Computed values

| Formula | Symmetry | Case | Functional | Remark | DOS near EF (about ±0.4 eV) [states/eV per atom] |
|---|---|---|---|---|---|
| CdAgZn₂ | Fm3̄m | - | PBEsol | - | 0.196 |
| NbMoSe₄ | P3̄m1 | Hᵢ⁰ center, 36-atom simulation cell | optB88-vdW | doubtful: the cell's symmetry or starting geometry may have kept it from a lower structure | 0.478 |
| Si₂CGe | Pmn2₁ | In_Si center (3-fold site), 25% In doping | MS2 | doubtful | 0.087 |
| CoNi3Si2 | Pmc21 | Sb substituting for Si (next to 4 Co and 6 Ni), 1 in 8 | LDA | - | 0.510 |